Calculated properties

rev-vdW-DF2 predicts that the band of the O-H stretch of hydrogen-bonded OH bonded to Si (the higher in wavenumber of 2 such; one mode per cell) at the reacting site before the step Ta-O-H* + HfCl4 → Ta-O-HfCl3* + HCl (earlier: TaCl5 binds at O-H and loses Cl as HCl, then H2O replaces the grafted group's Cl with OH, releasing HCl (four times)) on (101)-oriented alpha-cristobalite SiO₂ with 4.9 Q3 Si-OH surface sites per nm² (lateral cell size 1.6 nm²) has an average length of the bonds undergoing the stretching vibration of 0.985 Å.